Simulation summary

The reaction Zn-O + HCl → Zn-Cl + H-O of one molecule with one Zn-O bond in amorphous Zn2SiO4 (at one 2 Å bond picked as typical, with the attacked Zn bonded to 5 O, and the leaving O to 4 Zn at angles of 87°, 119° and 126° to the bond) was studied in PBE0-D3(BJ) on r²SCAN+rVV10 geometries (remark: a learned potential made the glass; the molecule falls apart with no barrier), where its theoretical Γ–Γ gap of the periodic cell in the product configuration equals 4.81 eV. Within PBE0-D3(BJ) on r²SCAN+rVV10 geometries, the reaction Si-O + NH3 → Si-NH2 + H-O of one molecule with one Si-O bond in HfSiO<sub>4</sub> (amorphous) (for cleavage of one typical 1.59 Å bond between the Si under attack (bound to 4 O) and the departing O (bound to 1 Si and 1 Hf, bond angle 157°)) (remark: a learned potential made the glass; the attacked bond doesn't fully break) is found to have a theoretical Γ–Γ gap of the periodic cell in the product configuration of 6.57 eV. Within r²SCAN+rVV10, the reaction In-O + NH3 → In-NH2 + H-O of one molecule with one In-O bond in amorphous In2O3 (at one 2.1 Å bond picked for a low transition state, with the attacked In bonded to 5 O, and the leaving O to 4 In at angles of 109°, 122° and 123° to the bond) (remark: a learned potential made the glass) is found to have a theoretical E<sub>g</sub>(Γ) before the molecule arrives of 1.03 eV, a theoretical reactant-state energy gap of the cell at the Gamma point (molecule alongside) of 1.25 eV and a theoretical Γ–Γ gap of the periodic cell in the product configuration of 1.25 eV. The reaction Si-N + HCl → Si-Cl + H-N of one molecule with one Si-N bond in Hf<sub>2</sub>Si<sub>2</sub>O<sub>5</sub>N<sub>2</sub> (amorphous) (at one Si–N bond (1.7 Å) chosen for its low-lying transition state, where the attacked Si has 3 O and 1 N neighbors and the leaving N has 2 Si and 2 Hf, at 88°, 121° and 142° to the bond) was studied in r²SCAN+rVV10 (remark: a learned potential made the glass; the attacked bond doesn't fully break), where its theoretical Γ–Γ gap of the periodic cell in the product configuration equals 3.32 eV. The reaction Si-H + H2S → Si-SH + H2 of one molecule with one Si-H bond in hydrogenated amorphous silicon carbide (SiC:H) with 42% H (modelled as Si40C44H60) (at one 1.49 Å bond picked as typical, with the attacked Si bonded to 2 H and 2 C, and the leaving H to 1 Si) was studied in PBE0-D3(BJ) on r²SCAN+rVV10 geometries (remark: the glass is a bond-switching model), where its theoretical E<sub>g</sub>(Γ) before the molecule arrives equals 4.32 eV, its theoretical reactant-state energy gap of the cell at the Gamma point (molecule alongside) equals 4.27 eV, its theoretical Γ-point band gap of the cell at the transition state equals 4.22 eV and its theoretical Γ–Γ gap of the periodic cell in the product configuration equals 4.27 eV. The reaction La-O + NH3 → La-NH2 + H-O of one molecule with one La-O bond in amorphous La2O3 (at one 2.36 Å bond picked as typical, with the attacked La bonded to 6 O, and the leaving O to 4 La at angles of 100°, 120° and 133° to the bond) was studied in r²SCAN+rVV10 (remark: a learned potential made the glass; the attacked bond doesn't fully break; a higher saddle may lie on the way), where its theoretical Γ-point band gap of the cell at the transition state equals 3.63 eV. Within PBE0-D3(BJ) on r²SCAN+rVV10 geometries, the reaction Se-Se + HCl → Se-Cl + H-Se of one molecule with one Se-Se bond in As<sub>2</sub>Se<sub>3</sub> (amorphous) (at a representative 2.33 Å bond whose attacked Se binds 1 Se and 1 As and whose leaving Se binds 1 Se and 1 As at 108° to the bond) (remark: a learned potential made the glass) is found to have a theoretical E<sub>g</sub>(Γ) before the molecule arrives of 2.53 eV, a theoretical reactant-state energy gap of the cell at the Gamma point (molecule alongside) of 2.54 eV and a theoretical Γ–Γ gap of the periodic cell in the product configuration of 2.52 eV. The reaction Zr-O + H2S → Zr-SH + H-O of one molecule with one Zr-O bond in ZrO<sub>2</sub> (amorphous) (at a typical 2.18 Å bond making Zr–O–Zr angles of 102° and 103°, target Zr bonded to 7 O, leaving O to 3 Zr) was studied in r²SCAN+rVV10 (remark: a learned potential made the glass; the attacked bond doesn't fully break), where its theoretical Γ–Γ gap of the periodic cell in the product configuration equals 3.77 eV. The reaction Al-N + CH3OH → Al-OCH3 + H-N of one molecule with one Al-N bond in AlN (amorphous) (at a typical 1.87 Å bond making Al–N–Al angles of 110° and 114°, target Al bonded to 4 N, leaving N to 3 Al) was studied in PBE0-D3(BJ) on r²SCAN+rVV10 geometries (remark: a learned potential made the glass; the molecule splits at another bond first; the attacked bond doesn't fully break), where its theoretical Γ–Γ gap of the periodic cell in the product configuration equals 4.58 eV. The reaction Si-O + CH3OH → Si-OCH3 + H-O of one molecule with one Si-O bond in phosphosilicate glass with one P to eight Si (modelled as Si32P4O74) (at one 1.61 Å bond picked as typical, with the attacked Si bonded to 4 O, and the leaving O to 2 Si at an angle of 132° to the bond) was studied in PBE0-D3(BJ) on r²SCAN+rVV10 geometries (remark: the glass is a bond-switching model), where its theoretical E<sub>g</sub>(Γ) before the molecule arrives equals 7.79 eV, its theoretical reactant-state energy gap of the cell at the Gamma point (molecule alongside) equals 7.06 eV, its theoretical Γ-point band gap of the cell at the transition state equals 7.51 eV and its theoretical Γ–Γ gap of the periodic cell in the product configuration equals 7.71 eV. Within PBE0-D3(BJ) on r²SCAN+rVV10 geometries, the reaction Sr-O + HCl → Sr-Cl + H-O of one molecule with one Sr-O bond in SrTiO<sub>3</sub> (amorphous) (one reaction site selected for a low transition state, bond length 2.66 Å, 7 O on the attacked Sr, 1 Ti and 3 Sr on the leaving O, angles to that bond at O of 81°, 107° and 136°) (remark: a learned potential made the glass) is found to have a theoretical E<sub>g</sub>(Γ) before the molecule arrives of 5.25 eV. Within PBE0-D3(BJ) on r²SCAN+rVV10 geometries, the reaction Si-O + NH3 → Si-NH2 + H-O of one molecule with one Si-O bond in CaMgSi<sub>2</sub>O<sub>6</sub> (amorphous) (at one 1.6 Å bond picked as typical, with the attacked Si bonded to 4 O, and the leaving O to 1 Si, 1 Mg and 1 Ca at angles of 118° and 144° to the bond) (remark: a learned potential made the glass) is found to have a theoretical E<sub>g</sub>(Γ) before the molecule arrives of 6.59 eV, a theoretical reactant-state energy gap of the cell at the Gamma point (molecule alongside) of 6.65 eV and a theoretical Γ–Γ gap of the periodic cell in the product configuration of 6.68 eV. Within PBE0-D3(BJ) on r²SCAN+rVV10 geometries, the reaction Si-H + HBr → Si-Br + H2 of one molecule with one Si-H bond in amorphous SiCN:H with a hydrogen content of 21 at.% (simulation cell Si<sub>46</sub>N<sub>32</sub>C<sub>26</sub>H<sub>28</sub>) (at one 1.49 Å bond picked for a low transition state, with the attacked Si bonded to H at 1.49, N at 1.81, C at 1.94 and C at 2.13 Å, and the leaving H to 1 Si) (remark: the glass is a bond-switching model; this glass's gap and easiest reactions may be those of defects; the highest of 2 saddles) is found to have a theoretical Γ-point band gap of the cell at the transition state of 2.22 eV. The reaction B-O + HBr → B-Br + H-O of one molecule with one B-O bond in Si<sub>28</sub>B<sub>6</sub>P<sub>4</sub>O<sub>75</sub> glass (a borophosphosilicate with Si, B and P in the atomic proportions 14:3:2) (for cleavage of one typical 1.38 Å bond between the B under attack (bound to 3 O) and the departing O (bound to 1 B and 1 P, bond angle 142°)) was studied in PBE0-D3(BJ) on r²SCAN+rVV10 geometries (remark: the glass is a bond-switching model; a higher saddle may lie on the way), where its theoretical Γ-point band gap of the cell at the transition state equals 6.70 eV. The reaction Si-O + HF → Si-F + H-O of one molecule with one Si-O bond in amorphous La2Si2O7 (at one 1.66 Å bond picked as typical, with the attacked Si bonded to 4 O, and the leaving O to 2 Si at an angle of 118° to the bond) was studied in PBE0-D3(BJ) on r²SCAN+rVV10 geometries (remark: a learned potential made the glass), where its theoretical E<sub>g</sub>(Γ) before the molecule arrives equals 6.96 eV and its theoretical reactant-state energy gap of the cell at the Gamma point (molecule alongside) equals 6.86 eV. The reaction Si-O + NH3 → Si-NH2 + H-O of one molecule with one Si-O bond in borosilicate glass with a 4:15 molar ratio of boron to silicon (model composition Si<sub>30</sub>B<sub>8</sub>O<sub>72</sub>) (one representative site, d(Si–O) = 1.61 Å, ∠Si–O–Si = 144°, attacked Si bound to 4 O, leaving O to 2 Si) was studied in PBE0-D3(BJ) on r²SCAN+rVV10 geometries (remark: the glass is a bond-switching model), where its theoretical E<sub>g</sub>(Γ) before the molecule arrives equals 8.28 eV, its theoretical reactant-state energy gap of the cell at the Gamma point (molecule alongside) equals 6.87 eV, its theoretical Γ-point band gap of the cell at the transition state equals 7.52 eV and its theoretical Γ–Γ gap of the periodic cell in the product configuration equals 6.94 eV. Within r²SCAN+rVV10, the reaction Si-C + HBr → Si-Br + H-C of one molecule with one Si-C bond in organosilicate glass (SiCOH) with 25% of its bridges as Si-CH<sub>2</sub>-Si (Si<sub>32</sub>C<sub>16</sub>O<sub>48</sub>H<sub>32</sub> model) (attack on Si bonded to 2 O and 2 C, cleaving one typical 1.85 Å bond to C that carries 2 H and 2 Si, at 110°, 110° and 111° to that bond) (remark: the glass is a bond-switching model) is found to have a theoretical E<sub>g</sub>(Γ) before the molecule arrives of 5.50 eV, a theoretical reactant-state energy gap of the cell at the Gamma point (molecule alongside) of 5.53 eV, a theoretical Γ-point band gap of the cell at the transition state of 3.51 eV and a theoretical Γ–Γ gap of the periodic cell in the product configuration of 5.52 eV. Within PBE0-D3(BJ) on r²SCAN+rVV10 geometries, the reaction Sn-O + H2O → Sn-OH + H-O of one molecule with one Sn-O bond in SnO<sub>2</sub> (amorphous) (at a typical 2.22 Å bond making Sn–O–Sn angles of 113° and 139°, target Sn bonded to 7 O, leaving O to 3 Sn) (remark: a learned potential made the glass) is found to have a theoretical E<sub>g</sub>(Γ) before the molecule arrives of 2.87 eV and a theoretical reactant-state energy gap of the cell at the Gamma point (molecule alongside) of 2.86 eV. Within PBE0-D3(BJ) on r²SCAN+rVV10 geometries, the reaction Si-C + HBr → Si-Br + H-C of one molecule with one Si-C bond in a-SiOCN containing 11 at.% H (Si<sub>40</sub>O<sub>40</sub>N<sub>18</sub>C<sub>10</sub>H<sub>14</sub> cell) (attack on Si bonded to 1 O and 3 C, cleaving one typical 1.84 Å bond to C that carries 2 H and 2 Si, at 105°, 109° and 114° to that bond) (remark: the glass is a bond-switching model) is found to have a theoretical E<sub>g</sub>(Γ) before the molecule arrives of 6.46 eV, a theoretical reactant-state energy gap of the cell at the Gamma point (molecule alongside) of 6.47 eV and a theoretical Γ–Γ gap of the periodic cell in the product configuration of 6.33 eV. Within PBE0-D3(BJ) on r²SCAN+rVV10 geometries, the reaction S-S + NH3 → S-NH2 + H-S of one molecule with one S-S bond in GeS<sub>2</sub> (amorphous) (at one 2.05 Å bond picked for a low transition state and for a low product, with the attacked S bonded to 1 S and 1 Ge, and the leaving S to 1 S and 1 Ge at an angle of 104° to the bond) (remark: a learned potential made the glass) is found to have a theoretical E<sub>g</sub>(Γ) before the molecule arrives of 2.79 eV, a theoretical reactant-state energy gap of the cell at the Gamma point (molecule alongside) of 3.03 eV, a theoretical Γ-point band gap of the cell at the transition state of 2.83 eV and a theoretical Γ–Γ gap of the periodic cell in the product configuration of 3.17 eV. The reaction Al-O + NH3 → Al-NH2 + H-O of one molecule with one Al-O bond in amorphous Al3O3N (at one 1.86 Å bond picked as typical, with the attacked Al bonded to 5 O and 1 N, and the leaving O to 3 Al at angles of 129° and 140° to the bond) was studied in PBE0-D3(BJ) on r²SCAN+rVV10 geometries (remark: a learned potential made the glass), where its theoretical E<sub>g</sub>(Γ) before the molecule arrives equals 5.35 eV, its theoretical reactant-state energy gap of the cell at the Gamma point (molecule alongside) equals 5.36 eV, its theoretical Γ-point band gap of the cell at the transition state equals 5.73 eV and its theoretical Γ–Γ gap of the periodic cell in the product configuration equals 5.40 eV. Within PBE0-D3(BJ) on r²SCAN+rVV10 geometries, the reaction Si-N + HCl → Si-Cl + H-N of one molecule with one Si-N bond in Si-rich a-SiN:H with 13 at.% H (Si<sub>52</sub>N<sub>56</sub>H<sub>16</sub> model) (at one 1.73 Å bond picked as typical, with the attacked Si bonded to 1 H, 2 N and 1 Si, and the leaving N to 3 Si at angles of 108° and 127° to the bond) (remark: the glass is a bond-switching model; the highest of 2 saddles; the attacked bond doesn't fully break; a higher saddle may lie on the way) is found to have a theoretical Γ-point band gap of the cell at the transition state of 4.00 eV. Within r²SCAN+rVV10, the reaction Si-O + NH3 → Si-NH2 + H-O of one molecule with one Si-O bond in low-density SiO<sub>2</sub> glass (one site selected for a low-lying transition state and product, d(Si–O) = 1.63 Å, ∠Si–O–Si = 160°, attacked Si with 4 O neighbors, leaving O with 2 Si) (remark: the glass is a bond-switching model) is found to have a theoretical E<sub>g</sub>(Γ) before the molecule arrives of 6.31 eV, a theoretical reactant-state energy gap of the cell at the Gamma point (molecule alongside) of 5.62 eV, a theoretical Γ-point band gap of the cell at the transition state of 5.15 eV and a theoretical Γ–Γ gap of the periodic cell in the product configuration of 5.62 eV. The reaction Si-N + HBr → Si-Br + H-N of one molecule with one Si-N bond in a-SiBCN containing 8 at.% H (Si<sub>28</sub>B<sub>24</sub>N<sub>54</sub>C<sub>8</sub>H<sub>10</sub> cell) (at one 1.66 Å bond picked as typical, with the attacked Si bonded to 3 N and 1 C, and the leaving N to 1 B and 1 Si at an angle of 144° to the bond) was studied in PBE0-D3(BJ) on r²SCAN+rVV10 geometries (remark: the glass is a bond-switching model; this glass's gap and easiest reactions may be those of defects), where its theoretical E<sub>g</sub>(Γ) before the molecule arrives equals 4.30 eV.